Simulation summary

According to r2SCAN meta-GGA, cubic magnesium yttrium carbide (MgY3C) [Pm-3m, cubic] (remark: without LO-TO splitting) has a highest zone-center phonon frequency of 252 cm⁻¹.

At the DFT (PBEsol) level, monoclinic HgGaAlTe2Se2 [C2, monoclinic] (remark: doubtful) shows a mean electronic relative permittivity of 9.540 and a long-wavelength refractive index (mean over directions) of 3.089.

At the PET-OMat-S (machine-learned potential) level, orthorhombic intermetallic Cu3Al [Imm2, orthorhombic] shows a volume of 12.5 Å³ per atom.

At the r2SCAN meta-GGA level, orthorhombic intermetallic Ti2Ir2RhPt3 [Fmmm, orthorhombic] shows a density of 16.68 g/cm³, a mean distance to the nearest neighbour of 2.719 Å, a lattice constant a of 7.663 Å, a lattice constant b of 7.720 Å, a lattice constant c of 7.862 Å and a mean distance from Pt to its 12 nearest neighbours of 2.740 Å.

According to optB86b-vdW, tetragonal intermetallic VPd [P4/mmm, tetragonal] has a density of states within about 0.2 eV of the Fermi level of 0.965 states/eV per atom, a mean Fermi velocity of 3.837 10⁵ m/s, a Drude plasma energy (mean over directions) of 5.576 eV, a Drude plasma energy (in the basal plane) of 5.571 eV, a Drude plasma energy (along c) of 5.586 eV and a resistivity times mean free path, ρλ (mean over directions) of 7.098 10⁻¹⁶ Ω m².

According to HSEsol, monoclinic hafnium zirconium titanium nitride (HfZr2TiN2) [Pm, monoclinic] has a density of states within about 0.2 eV of the Fermi level of 0.343 states/eV per atom.

At the r2SCAN+D4 level, trigonal silver dicyanamide [P3_121, trigonal] (+3% uniaxial deformation along [1-100]) shows an energy relative to the unstrained cell of 0.452 meV/atom and a uniaxial stress, positive in tension of 0.346 GPa.

According to DFT (PBEsol), trigonal LiLuSeTe [P3m1, trigonal] has a long-wavelength refractive index (mean over directions) of 2.612 and a birefringence (extraordinary less ordinary index) of -0.496.

At the EAM (force field) level, tetragonal intermetallic MoPt2Ag [P4/mmm, tetragonal] shows a shear modulus (Hill average) of 40.60 GPa, a Young's modulus (Hill average) of 112.1 GPa, an elastic constant C11 of 257.3 GPa, an elastic constant C12 of 101.4 GPa, an elastic constant C13 of 133.8 GPa and an elastic constant C33 of 171.6 GPa.

According to LDA+U, EuFeCoP2 [I-4m2] has a net magnetic moment of 1.41 μB per atom.

At the vdW-DF3-opt2 level, rhombohedral ZnTe (zinc telluride) [R3m, rhombohedral] shows a calculated smallest direct gap of 1.228 eV. Measurements on ZnTe (cubic, F-43m) find a band gap of 2.28 eV (300 K, direct).

According to RS-DDH, ScAlN2 [P3m1] (+2% biaxial strain in the (11-20) plane) has a calculated smallest direct gap of 4.481 eV.

At the HISS level, orthorhombic Li2CdSnTe2Se2 [Fmm2, orthorhombic] shows a highest zone-centre vibration of the computed cell of 348.3 cm⁻¹ and an energy of mixing from Li2CdSnTe4 and Li2CdSnSe4 in the I-42m structure of 12.97 meV/atom.

According to WC, Ta2GaC MAX phase [P6_3/mmc, hexagonal] (+2.4% uniaxial deformation along [1-100]) has a density of states within about 0.2 eV of the Fermi level of 0.405 states/eV per atom.

According to rev-vdW-DF2, Y3In2Al [P4/mmm] has a density of states within about 0.2 eV of the Fermi level of 0.638 states/eV per atom.

According to SOGGA, Zr2TiCu [P4/mmm] has a volume of 18.0 Å³ per atom.

At the HSE06 hybrid DFT level, monoclinic magnesium zinc cadmium telluride (MgZnCd2Te4) [Cm, monoclinic] shows a calculated band gap of 1.96 eV.

According to DFT (PBEsol), tetragonal B2PAs [P-4m2, tetragonal] (remark: doubtful) has a static dielectric constant of 9.8.

At the DFT (PBEsol) level, tetragonal indium gallium aluminum arsenide (In3GaAl2As6) [P-4m2, tetragonal] shows a volume of 25.3 Å³ per atom.

At the SOGGA11 level, ZrCr5Ga2 [P-4m2] shows a formation energy of 0.01 eV per atom.

According to r2SCAN+D3(BJ)+SOC, tetragonal intermetallic Hf2PdCu3 [P4mm, tetragonal] has a formation energy of -0.33 eV per atom.

At the r2SCAN meta-GGA level, tetragonal copper nickel phosphide (CuNiP) [P4/nmm, tetragonal] shows a volume of 12.0 Å³ per atom.

At the r2SCAN meta-GGA level, hexagonal Ni2Ge (dinickel germanide) [P-62m, hexagonal] shows a resistivity at 300 K of 16.9 μΩ cm.

According to r2SCAN meta-GGA, monoclinic molybdenum hydride (Mo2H) [C2/m, monoclinic] has a density of states within about 0.2 eV of the Fermi level of 0.676 states/eV per atom, a mean Fermi velocity of 5.271 10⁵ m/s, a Drude plasma energy (mean over directions) of 7.230 eV and a resistivity times mean free path, ρλ (mean over directions) of 5.750 10⁻¹⁶ Ω m².

According to PET-OMat-S (machine-learned potential), rhombohedral lanthanum titanium telluride (La2TiTe) [R-3m, rhombohedral] (remark: not the ground state) has a bulk modulus of 41 GPa.

At the r2SCAN+SOC level, rhombohedral Al4BSb5 [R3m, rhombohedral] (remark: doubtful: it includes the strain energy of another functional's geometry) shows a formation energy of -0.03 eV per atom.

According to HSE06 hybrid DFT, monoclinic yttrium scandium nitride (YScN2) [C2/m, monoclinic] has a volume of 13.0 Å³ per atom.

According to MACE-MPA-0 (machine-learned potential), LaLu3Ag4O4 [I4mm] has a highest zone-centre vibration of the computed cell of 556.3 cm⁻¹.

At the TM level, rhombohedral thallium scandium fluoride (TlScF6) [R-3, rhombohedral] (+1.2% uniaxial deformation along [0001]) shows an energy relative to the unstrained cell of 0.229 meV/atom and a uniaxial stress, positive in tension of 0.471 GPa.

According to r2SCAN meta-GGA, orthorhombic Al2B4N3P3 [C222, orthorhombic] (+3% uniaxial deformation along [100]) has a calculated band gap of 0.54 eV.

According to SevenNet-0 (machine-learned potential), rhombohedral titanium molybdenum carbide (TiMoC2) [R3m, rhombohedral] has a lowest optical phonon at the zone centre (negative if imaginary) of 132.5 cm⁻¹.

According to PBEsol+D3(BJ), orthorhombic In3AsN2 [Cmc2_1, orthorhombic] (remark: doubtful: it includes the strain energy of another functional's geometry) has a formation energy of -0.12 eV per atom.